Within r²SCAN, Ba₃SrCa₂Pd₃Ag₃ in C2, no. 5 is found to have a compression modulus of 34 GPa.

Within HSE, a (110) film of TiTaMn (about 11 Å thick, with Hf for the outermost Mn) is found to have a computed band gap of 0.00 eV.

an orthorhombic CaVO₃(100) slab (film 10.6 angstroms in thickness) was studied in HISS, where its maximum site-projected spin moment equals 1.105 μB.

TaRhCo₂ in P4/mmm, no. 123 was studied in WC, where its electronic density of states near the Fermi level (within about 0.4 eV) equals 0.979 states/eV per atom.

Within HSE, In₄Al₂N₃P₃ in Cm, no. 8 is found to have an electronic density of states near the Fermi level (within about 0.4 eV) of 0.066 states/eV per atom.

Within HSE, Nb₂S in C2/m, no. 12 is found to have an electronic density of states near the Fermi level (within about 0.4 eV) of 0.437 states/eV per atom.

Within r²SCAN+D3(BJ), a vanadium-for-Ta substitution (site 2 of 2) in Ta₂W₃S₈Se₂ in P1, no. 1 (1-in-4 replacement) is found to have an electronic density of states near the Fermi level (within about 0.4 eV) of 0.240 states/eV per atom.

Sr₄IrRuO₈ in Cmmm, no. 65 was studied in GGA-PBEsol (remark: doubtful), where its maximum phonon frequency at Γ (simulation cell) equals 817.0 cm-1.

Within HSE06+D3(BJ), Al₃GaTeSe₃ in Cm, no. 8 is found to have a computed band gap of 1.66 eV.

The (110) surface of Ni5Ge in Cmme (4.0 Å film) was studied in GGA-PBEsol, where its surface formation energy equals 1.98 J/m^2.

Within r²SCAN, CsKRhF6 in P3m1 (remark: doubtful) is found to have a computed band gap of 0.41 eV.

Within r²SCAN, the (110) surface of Ca2LaNi in P4mm (7.5 Å film) is found to have a work function Φ of 2.88 eV.

a Ru₂O₅(100) slab in C2/m, no. 12 (film 7.7 angstroms in thickness) was studied in r²SCAN+SOC, where its surface formation energy equals 0.80 J/m^2.

A neutral F vacancy in CsAgZrF6 in P312 (54-atom cell) was studied in GGA-PBEsol, where its net spin magnetic moment per cell equals 1 μB and its maximum site-projected spin moment equals 0.161 μB.

Within MS1, an InAl₄P₄As(100) slab in Imm2, no. 44 (film 7.9 angstroms in thickness) is found to have an E_vac − E_VBM of 5.64 eV.

Ti₄Ag₃ in I4/mmm, no. 139 was studied in vdW-DF-cx, where its electronic density of states near the Fermi level (within about 0.4 eV) equals 0.672 states/eV per atom.

A Fe-for-vanadium substitution in spinel Mg₂VO₄ (1-in-4 replacement) was studied in optB88-vdW, where its electronic density of states near the Fermi level (within about 0.4 eV) equals 0.368 states/eV per atom, its spin polarization near the Fermi level equals 45.69 %, its net spin magnetic moment per cell equals 7.053 μB and its maximum site-projected spin moment equals 3.891 μB.

A N-for-O substitution (4-fold site) in SrPuO₄ in R3̄m, no. 166 (1-in-16 replacement) was studied in r²SCAN (remark: doubtful: the cells may be in different spin or electronic states, so their differences needn't come from the stated change), where its electronic density of states near the Fermi level (within about 0.4 eV) equals 0.170 states/eV per atom and its maximum site-projected spin moment equals 1.962 μB.

An Al-for-Mg substitution in MgPt₂ in I4₁/amd, no. 141 (1-in-8 replacement) was studied in GGA-PBEsol, where its substitution energy equals -0.61 eV.

Within r²SCAN, an Ir-for-Si substitution in chalcopyrite MgSiP₂ (1-in-10 replacement) is found to have a substitution energy of 1.73 eV.

Fe₃CoPt₄Ni₆ in Pm, no. 6 was studied in MACE-MPA-0 (machine-learned potential), where its mean atomic volume equals 12.9 Å^3/atom.

Within GGA-PBEsol, Fe₄Pt₄Ni₅ in I4/m, no. 87 is found to have a formation energy of -0.11 eV atom⁻¹.

A neutral B vacancy defect in B₄PAsSb₂ in I4̄2m, no. 121 (32 atoms per supercell, pure elements as reference) was studied in GGA-PBEsol (remark: doubtful), where its formation enthalpy equals 1.21 eV.

A Se-for-Si substitution (site 1 of 2) in B₃Si in Imma, no. 74 (1-in-16 replacement) was studied in GGA-PBEsol, where its substitution energy equals 0.50 eV.

CaMg₈Rh₄ in I4/mmm, no. 139 was studied in PBEsol+SOC (remark: doubtful: the average over energy may be far from the value at the Fermi level itself, and can even change the other way), where its electronic density of states near the Fermi level (within about 0.4 eV) equals 0.523 states/eV per atom.

A sheet of ScSe2 in P-1 (3 layers) was studied in HSE06+D3, where its E_vac − E_VBM equals 6.55 eV.

A (010)-oriented film of Au₆Ag₅Sn (~9 Å thick ({11-20} of the parent hexagonal lattice), outermost Ag replaced by Pd) was studied in rMS-RPBEl, where its work function Φ equals 4.73 eV.

SrCa2Pt9 in C2/m was studied in GGA-PBEsol, where its electronic density of states near the Fermi level (within about 0.4 eV) equals 0.574 states/eV per atom.

Within GGA-PBEsol, the (11-20) surface of Mn4AlC2As in P-6m2 (7.3 Å film) is found to have an electronic density of states near the Fermi level (within about 0.2 eV) of 0.729 states/eV per atom, a spin polarization near the Fermi level of -36.51 % and a maximum site-projected spin moment of 1.991 μB.

Within rev-vdW-DF2, a 2D sheet of ordered SnS₁.₅Te₀.₅ in C2/m, no. 12 (1L) is found to have a computed band gap of 0.66 eV.

Ba₂NiSi₃ in P6̄2m, no. 189 was studied in r²SCAN, where its electronic density of states near the Fermi level (within about 0.4 eV) equals 0.342 states/eV per atom.

Within HSE, neutral Te on the S site (site 2 of 4) in Cd₃Zn₃S₄Te₂ in P3m1, no. 156 (36 atoms per supercell, pure elements as reference) is found to have a formation enthalpy of 0.79 eV.